[DFT (PBE)] tungsten molybdenum selenide WMoSe4, freestanding sheet: electron affinity = 3.8 eV
[DFT (LDA)] ZnGe2O3, freestanding sheet: electron affinity = 2.8 eV
[DFT (PBEsol)] BiSb3Se6, freestanding sheet, biaxial in-plane strain ε = +0.75%: electron affinity = 5.1 eV
[PBEsol+D3(BJ)] InSb3Se6, freestanding sheet (remark: doubtful): electron affinity = 4.7 eV